Task: estimate the r2SCAN+U+rVV10 result for Rb3Mn2Br5Cl2 in I4/mmm.
Answer: ⟨q_Bader⟩(Rb) 0.87 e, ⟨q_Bader⟩(Mn) 1.38 e, ⟨q_Bader⟩(Br) -0.75 e and ⟨q_Bader⟩(Cl) -0.81 e

Q: What does r2SCAN meta-GGA give for Ba3CaSb2O9 in #164?
A: The ⟨q_Bader⟩(Ba) is 1.59 e, the ⟨q_Bader⟩(Ca) is 1.57 e, the ⟨q_Bader⟩(Sb) is 3.01 e and the ⟨q_Bader⟩(O) is -1.37 e.

Task: estimate the r2SCAN meta-GGA result for YScPdZn in #99.
Answer: ⟨q_Bader⟩(Y) 1.55 e, ⟨q_Bader⟩(Sc) 1.52 e, ⟨q_Bader⟩(Pd) -1.76 e and ⟨q_Bader⟩(Zn) -1.31 e

Q: What does r2SCAN meta-GGA give for Na3Cm2(BO3)3 in #38?
A: The ⟨q_Bader⟩(Na) is 0.89 e, the Bader partial charge averaged over Cm sites is 2.19 e, the ⟨q_Bader⟩(B) is 2.39 e and the ⟨q_Bader⟩(O) is -1.58 e.

Q: What does r2SCAN meta-GGA give for LaAg2As2 in #139?
A: The ⟨q_Bader⟩(La) is 1.64 e, the ⟨q_Bader⟩(Ag) is 0.01 e and the ⟨q_Bader⟩(As) is -0.83 e.

Q: What does r2SCAN meta-GGA give for TlYP2S6 in #4?
A: The ⟨q_Bader⟩(Tl) is 0.69 e, the ⟨q_Bader⟩(Y) is 2.06 e, the ⟨q_Bader⟩(P) is 1.39 e and the ⟨q_Bader⟩(S) is -0.92 e.

Q: What does r2SCAN+rVV10 give for AgBeCl3 in #14?
A: The ⟨q_Bader⟩(Ag) is 0.62 e, the ⟨q_Bader⟩(Be) is 1.72 e and the ⟨q_Bader⟩(Cl) is -0.78 e.

Task: estimate the r2SCAN meta-GGA result for Y2MgSnC in P4/mmm.
Answer: ⟨q_Bader⟩(Y) 1.68 e, ⟨q_Bader⟩(Mg) 1.57 e, ⟨q_Bader⟩(Sn) -2.30 e and ⟨q_Bader⟩(C) -2.62 e

Q: What does r2SCAN meta-GGA give for Fe5Al4 in #139?
A: The ⟨q_Bader⟩(Fe) is -0.73 e and the ⟨q_Bader⟩(Al) is 0.91 e.

Task: estimate the r2SCAN+rVV10 result for CsKWS4 in #11.
Answer: ⟨q_Bader⟩(Cs) 0.84 e, ⟨q_Bader⟩(K) 0.84 e, ⟨q_Bader⟩(W) 1.82 e and ⟨q_Bader⟩(S) -0.87 e

Q: What does r2SCAN meta-GGA give for Rh2Ga9 in #14?
A: The ⟨q_Bader⟩(Rh) is -1.01 e and the ⟨q_Bader⟩(Ga) is 0.22 e.

Q: What does r2SCAN meta-GGA give for LaRhAl3 in I4mm?
A: The ⟨q_Bader⟩(La) is 1.46 e, the ⟨q_Bader⟩(Rh) is -3.12 e and the ⟨q_Bader⟩(Al) is 0.55 e.

Task: estimate the r2SCAN meta-GGA result for La2Fe5B4 in #69.
Answer: ⟨q_Bader⟩(La) 1.41 e, ⟨q_Bader⟩(Fe) 0.11 e and ⟨q_Bader⟩(B) -0.84 e

Task: estimate the r2SCAN meta-GGA result for Pd8SnAs2 in #12.
Answer: ⟨q_Bader⟩(Pd) -0.14 e, ⟨q_Bader⟩(Sn) 0.77 e and ⟨q_Bader⟩(As) 0.19 e

Task: estimate the r2SCAN+U+rVV10 result for CuAs2F8 in #12.
Answer: ⟨q_Bader⟩(Cu) 1.45 e, ⟨q_Bader⟩(As) 2.11 e and ⟨q_Bader⟩(F) -0.71 e

Task: estimate the r2SCAN meta-GGA result for CuTaO3 in #12.
Answer: ⟨q_Bader⟩(Cu) 0.68 e, ⟨q_Bader⟩(Ta) 3.01 e and ⟨q_Bader⟩(O) -1.23 e

Q: What does r2SCAN meta-GGA give for Zr3Cu6Ga5 in #71?
A: The ⟨q_Bader⟩(Zr) is 1.57 e, the ⟨q_Bader⟩(Cu) is -0.47 e and the ⟨q_Bader⟩(Ga) is -0.38 e.

Task: estimate the r2SCAN meta-GGA result for SrAgZn2Ge in #44.
Answer: ⟨q_Bader⟩(Sr) 1.39 e, ⟨q_Bader⟩(Ag) -0.44 e, ⟨q_Bader⟩(Zn) -0.11 e and ⟨q_Bader⟩(Ge) -0.74 e

Q: What does r2SCAN+rVV10 give for C14H14N4O6 in #2?
A: The ⟨q_Bader⟩(C) is 0.62 e, the ⟨q_Bader⟩(H) is 0.31 e, the ⟨q_Bader⟩(O) is -1.26 e and the ⟨q_Bader⟩(N) is -1.37 e.

Task: estimate the r2SCAN meta-GGA result for HfTaCN in #160.
Answer: ⟨q_Bader⟩(Hf) 2.05 e, ⟨q_Bader⟩(Ta) 1.99 e, ⟨q_Bader⟩(C) -2.15 e and ⟨q_Bader⟩(N) -1.89 e

Q: What does r2SCAN+rVV10 give for BaCaN in #160?
A: The ⟨q_Bader⟩(Ba) is 1.04 e, the ⟨q_Bader⟩(Ca) is 0.91 e and the ⟨q_Bader⟩(N) is -1.94 e.

Q: What does r2SCAN meta-GGA give for Sr3AlSn2 in #62?
A: The ⟨q_Bader⟩(Sr) is 1.32 e, the ⟨q_Bader⟩(Al) is 0.09 e and the ⟨q_Bader⟩(Sn) is -2.03 e.

Q: What does r2SCAN meta-GGA give for Ni5Ir3 in #123?
A: The ⟨q_Bader⟩(Ni) is 0.06 e and the ⟨q_Bader⟩(Ir) is -0.10 e.

Task: estimate the r2SCAN+rVV10 result for C9H16B10N2 in P-1.
Answer: ⟨q_Bader⟩(C) -0.24 e, ⟨q_Bader⟩(H) -0.29 e, ⟨q_Bader⟩(B) 0.97 e and ⟨q_Bader⟩(N) -1.44 e